Si-N cleavage reaction in the SiN_x wet etch by aqueous HF (model cluster Si(NH2)2F-NHSiH3), 1 further explicit water, etchant at 1 mol/L, associative path | PBE0-D3(BJ)/SMD//B3LYP-D4 (remark: this method missed its lab check; probably overstates the barrier, as another protonated group would leave first; ωB97M-V's Si-N barriers are far below those from measured etch rates) | overall free-energy barrier ΔG‡ (25 °C, largest climb from the reactants or any earlier minimum): 74.5 kJ/mol | log10(k_Eyring/s⁻¹) per bond at 25 °C with 1 mol/L etchant: -0.3
aqueous cleavage of the Si-Cl bond of Si(OSiH3)2(OH)-Cl (a cluster model of SiO2 with leftover Cl) by water (helped by HF), with 3 extra explicit water molecules and 1 M etchant, via an associative route | LC-ωPBE-D3(BJ)/SMD//B3LYP-D4 (remark: this method missed its lab check) | overall free-energy barrier ΔG‡ (25 °C, largest climb from the reactants or any earlier minimum): 52.0 kJ/mol | log10(k_Eyring/s⁻¹) per bond at 25 °C with 1 mol/L etchant: 3.7
OH⁻-mediated Si–N bond breaking in the Si(OH)3-NHSi(OH)3 cluster model of silicon nitride in water, with 3 extra explicit water molecules and 1 M etchant, via an associative route | ωB97M-V/SMD//B3LYP-D4 (remark: this method missed its lab check; ωB97M-V's Si-N barriers are far below those from measured etch rates) | overall free-energy barrier ΔG‡ (25 °C, largest climb from the reactants or any earlier minimum): 47.5 kJ/mol | log10(k_Eyring/s⁻¹) per bond at 25 °C with 1 mol/L etchant: 4.5 | log_10 of the second-order transition-state theory rate constant per bond in M⁻¹ s⁻¹ (25 °C, dilute limit): 7.2
F⁻-assisted hydrolysis of the Si–N bond in the silicon nitride cluster model Si(NH2)2F-NHSiH3 in aqueous solution, with 3 extra explicit water molecules and 1 M etchant, via an associative route | PBE0-D3(BJ)/SMD//B3LYP-D4 (remark: this method missed its lab check; probably overstates the barrier, as another protonated group would leave first; ωB97M-V's Si-N barriers are far below those from measured etch rates) | overall free-energy barrier ΔG‡ (25 °C, largest climb from the reactants or any earlier minimum): 63.6 kJ/mol | log10(k_Eyring/s⁻¹) per bond at 25 °C with 1 mol/L etchant: 1.7
Si-Si bond cleavage by aqueous HF in the SiH(GeH3)2-SiH3 cluster model of SiGe, microsolvated by 3 additional H2O, c(etchant) = 1 mol/L, direct path without an adduct | ωB97M-V/SMD//B3LYP-D4 (remark: this method missed its lab check) | overall free-energy barrier ΔG‡ (25 °C, largest climb from the reactants or any earlier minimum): 119.0 kJ/mol | log10(k_Eyring/s⁻¹) per bond at 25 °C with 1 mol/L etchant: -8.1 | log_10 of the second-order transition-state theory rate constant per bond in M⁻¹ s⁻¹ (25 °C, dilute limit): -8.1
Si-Si bond cleavage in SiH(SiH3)F-SiH3 (a cluster model of silicon) by OH⁻ in aqueous solution, 3 additional explicit waters, etchant concentration 1 mol/L, associative mechanism, alternative to the lowest-energy path located | LC-ωPBE-D3(BJ)/SMD//B3LYP-D4 (remark: this method missed its lab check) | overall free-energy barrier ΔG‡ (25 °C, largest climb from the reactants or any earlier minimum): 44.3 kJ/mol
neutral aqueous hydrolysis of SiH2(OH)–Ge(SiH3)3 (a cluster mimicking SiGe) at the Si–Ge bond, neat H₂O, 3 added explicit H₂O, direct route other than the lowest-lying one located, no intermediate adduct | PBE0-D3(BJ)/SMD//B3LYP-D4 (remark: this method missed its lab check; ωB97M-V's barriers for Ge and SiGe are far above those from measured etch rates) | overall free-energy barrier ΔG‡ (25 °C, largest climb from the reactants or any earlier minimum): 55.8 kJ/mol
the aqueous cleavage of the Si-O bond of Si(OH)2F-OSi(OH)3 (a cluster model of SiO2) by two HF, 3 further explicit waters, etchant at 1 mol/L, its parts already together, an alternative to the lowest path found, associative path | LC-ωPBE-D3(BJ)/SMD//B3LYP-D4 (remark: this method missed its lab check) | overall free-energy barrier ΔG‡ (25 °C, largest climb from the reactants or any earlier minimum): 52.1 kJ/mol
cleavage of the Si–O bond by aqueous HF2⁻ in the SiF3-OSiH3 cluster model of SiO2, with 3 extra explicit water molecules and 1 M etchant, via an associative route | LC-ωPBE-D3(BJ)/SMD//B3LYP-D4 (remark: this method missed its lab check; rough, as its top isn't a saddle) | overall free-energy barrier ΔG‡ (25 °C, largest climb from the reactants or any earlier minimum): 30.7 kJ/mol | log10(k_Eyring/s⁻¹) per bond at 25 °C with 1 mol/L etchant: 7.4
Ge-Sn bond breaking by F⁻(aq) in GeSn modeled as a GeH3-SnH3 cluster, microsolvated by 3 additional H2O, c(etchant) = 1 mol/L, direct path without an adduct | ωB97M-V/SMD//B3LYP-D4 (remark: this method missed its lab check) | overall free-energy barrier ΔG‡ (25 °C, largest climb from the reactants or any earlier minimum): 145.7 kJ/mol | log10(k_Eyring/s⁻¹) per bond at 25 °C with 1 mol/L etchant: -12.7 | log_10 of the second-order transition-state theory rate constant per bond in M⁻¹ s⁻¹ (25 °C, dilute limit): -12.7
Ge–Si bond cleavage in Ge(GeH3)2(OH)-SiH3 (a cluster model of SiGe) by HF in aqueous solution, microsolvated by 3 additional H2O, c(etchant) = 1 mol/L, direct path without an adduct | LC-ωPBE-D3(BJ)/SMD//B3LYP-D4 (remark: this method missed its lab check; ωB97M-V's barriers for Ge and SiGe are far above those from measured etch rates) | overall free-energy barrier ΔG‡ (25 °C, largest climb from the reactants or any earlier minimum): 163.9 kJ/mol | log10(k_Eyring/s⁻¹) per bond at 25 °C with 1 mol/L etchant: -15.9
aqueous cleavage of the Si-O bond of Si(OH)-O at a corner of the cage Si4O6, whose other corners bear H (a cluster model of SiO2) by water, in pure water, 3 extra waters treated explicitly, associative pathway other than the most favorable one found | PBE0-D3(BJ)/SMD//B3LYP-D4 (remark: this method missed its lab check) | overall free-energy barrier ΔG‡ (25 °C, largest climb from the reactants or any earlier minimum): 63.7 kJ/mol
Zr-N cleavage by aqueous HF2⁻ etchant on surface-oxidized Zr nitride (surface cluster model ZrF3-NHZr(OH)3), 3 added explicit waters, c(etchant) = 1 mol/L, via initial addition of the new group to the metal | PBE0-D3(BJ)/SMD//B3LYP-D4 (remark: this method missed its lab check; another path, with a much lower barrier, may be taken instead; the metal has fewer neighbors than in many solids, so may react far more easily than its film; the metal may hold too few waters; ωB97M-V's barriers on metals are below measured ones; forms with a further bridge, which can be much lower, were left out) | overall free-energy barrier ΔG‡ (25 °C, largest climb from the reactants or any earlier minimum): 75.6 kJ/mol | log10(k_Eyring/s⁻¹) per bond at 25 °C with 1 mol/L etchant: -0.4
Ge-Ge bond cleavage by H3PO4 in the germanium cluster model Ge(GeH3)(OH)2-GeH3 in water, with 3 extra explicit water molecules and 1 M etchant, via an associative route | r²SCAN-D4/SMD//B3LYP-D4 (remark: this method missed its lab check; ωB97M-V's barriers for Ge and SiGe are far above those from measured etch rates) | overall free-energy barrier ΔG‡ (25 °C, largest climb from the reactants or any earlier minimum): 129.5 kJ/mol | log10(k_Eyring/s⁻¹) per bond at 25 °C with 1 mol/L etchant: -9.9
aqueous cleavage of the Si-N bond of Si(OPO(OH)2)(OH)2-NHSiH3 (a cluster model of nitride in phosphoric acid) by water, associative route in pure H₂O, 3 explicit waters in addition to the reactants | PBE0-D3(BJ)/SMD//B3LYP-D4 (remark: this method missed its lab check; ωB97M-V's Si-N barriers are far below those from measured etch rates) | overall free-energy barrier ΔG‡ (25 °C, largest climb from the reactants or any earlier minimum): 40.3 kJ/mol | log10 k (Eyring, per bond, k in s⁻¹, 25 °C, pure water): 5.7
oxidative reaction of H2O2 with the Ge–H bond of GeH(SiH3)F–H (a molecular model of SiGe) in aqueous medium, 1 M etchant, +3 explicit H2O, multi-step oxidation | ωB97M-V/C-PCM//B3LYP-D4 (remark: this method missed its lab check; probably too high, as this functional overestimates saddles with a long O-O bond; ωB97M-V's barriers for Ge and SiGe are far above those from measured etch rates) | overall free-energy barrier ΔG‡ (25 °C, largest climb from the reactants or any earlier minimum): 141.8 kJ/mol | log10(k_Eyring/s⁻¹) per bond at 25 °C with 1 mol/L etchant: -12.1